Computed values

cubic Ti4Co7Ge6 (Im-3m, no. 229), Nb_Ti defect, 1/8 substitution by r²SCAN -> ΔE_sub 0.92 eV
MnSb4Se7 (C2/m) by optB88-vdW (remark: not the ground state) -> maximum site-projected spin moment 4.397 μ_B
hexagonal LaRh6Sn4 (P-6m2, no. 187), In_Sn defect (6-fold site), 25% In-doped by r2SCAN-L -> N(E) within ~0.4 eV of EF 0.562 states/eV per atom
SrScHfPt2 (I-4m2), (100) surface, 9.1 Å film by MACE-MPA-0 (machine-learned potential) -> specific surface energy 1.07 J m⁻²
Mn2CoGa (F-43m), Cu substituting for Co, 1 in 8 by r2SCAN+rVV10 -> N(E) within ~0.4 eV of EF 0.324 states/eV per atom, spin polarisation of the electronic states near the Fermi level 18.03 %, cell spin magnetic moment 66 μ_B, maximum site-projected spin moment 3.764 μ_B
Mo3Al8 (C2/m), Li substituting for Al (site 4 of 4), 1 in 24 by optB88-vdW (remark: doubtful: it includes the strain energy of another functional's geometry) -> ΔE_sub 0.92 eV
tetragonal titanium disulfide (TiS2) (I4_1/amd, no. 141), Mo_Ti defect, 1/8 substitution by GGA-PBEsol -> calculated energy separation between the highest filled and lowest empty states 0.000 eV
tetragonal CuSn4 (P4/nbm, no. 125), (100) surface plane, slab thickness = 12.6 Å by HSEsol+SOC (remark: doubtful: it includes the strain energy of another functional's geometry) -> specific surface energy 0.67 J m⁻²
tetragonal Zr2CuAs4 (P-4m2, no. 115) by r2SCAN+rVV10+SOC -> N(E) within ~0.4 eV of EF 0.235 states/eV per atom
CuAg5ZnO8 (Immm) by DFT-LDA (remark: doubtful: it includes the strain energy of another functional's geometry) -> heat of formation -0.56 eV per atom
cubic NbCo4Cu (F-43m, no. 216), Co_Nb[0] defect, 24-atom simulation cell by r2SCAN+rVV10 -> N(E) within ~0.4 eV of EF 0.939 states/eV per atom, spin polarisation of the electronic states near the Fermi level -53.60 %, cell spin magnetic moment 27.38 μ_B, maximum site-projected spin moment 2.149 μ_B
tetragonal CaTiNbIr2 (I-4m2, no. 119), V_Nb[0] defect, 25-atom supercell, elemental reference states by r2SCAN+SOC -> defect formation enthalpy ΔHf 3.20 eV
Ta4Ni3 (Cmmm) by HSE -> N(E) within ~0.4 eV of EF 0.661 states/eV per atom
trigonal TiSn3S8 (P3m1, no. 156), Sb_S defect (site 7 of 8), 1/24 substitution by rVV10 -> ΔE_sub 1.99 eV
hexagonal Si3C (P-6m2, no. 187) by r²SCAN (remark: doubtful) -> N(E) within ~0.2 eV of EF 0.108 states/eV per atom
tetragonal CsCuF3 (P4/mbm, no. 127), (100) surface plane, slab thickness = 12.9 Å by HSE -> magnetic moment 0.20 μB/atom
tetragonal V5B2P (I4/mcm, no. 140), Vac_P[0] defect, 32-atom simulation cell by MGGAC -> N(E) within ~0.4 eV of EF 0.481 states/eV per atom
ZrTiTe4 (P2/m) by MS1 -> N(E) within ~0.4 eV of EF 0.373 states/eV per atom
cubic Eu2RuH6 (Fm-3m, no. 225), (110) surface plane, slab thickness = 5.2 Å by r²SCAN (remark: doubtful: it includes the strain energy of another functional's geometry) -> specific surface energy 0.80 J m⁻²
tetragonal Mg2HgZnSe4 (I-42m, no. 121), (100) surface plane, slab thickness = 14.8 Å by N12 -> ionization potential 5.40 eV
Mg3La, (0001) film, about 8 Å thick, with Sc for the outermost La by GGA-PBEsol (remark: doubtful) -> N(E) within ~0.2 eV of EF 1.086 states/eV per atom
orthorhombic Ba3Sr2Ca (Cmmm, no. 65), (100) surface plane, slab thickness = 9.9 Å by GGA-PBEsol -> vacuum work function 2.49 eV
orthorhombic GaAl3SbPAs2 (Amm2, no. 38) by PBEsol+D3 -> modulus of rigidity (Hill average) 37.92 GPa, Young's modulus (Voigt–Reuss–Hill average) 96.76 GPa, Γ-point frequency of the computational cell's topmost phonon branch 400.1 cm-1, isotropic Poisson ratio (VRH) 0.276, calculated Vickers hardness (empirical relation) 5.726 GPa, longitudinal sound velocity vl (polycrystalline) 5.514 km s⁻¹
orthorhombic Ta5Pt (Cmmm, no. 65), (010) surface plane, slab thickness = 13.5 Å by r²SCAN -> mean NN distance 2.763 Å, distance between the top and bottom atomic planes of the slab 11.17 Å, shortest nearest-neighbor distance 2.735 Å